Simulation summary

Q: What does GGA-PBE give for the α-lithium gallate(11$\bar{2}$0) surface (7.3 Å thick film)?
A: The ionization energy is 5.82 eV.

Task: estimate the SevenNet-l3i5+D3(BJ) (machine-learned potential) result for the point defect Sn$_{\mathrm{In}}$ (site 1 of 3) in In$_{3}$GaS$_{4}$ [P3m1] (1 out of 12).
Answer: substitution energy E$_{sub}$ 0.16 eV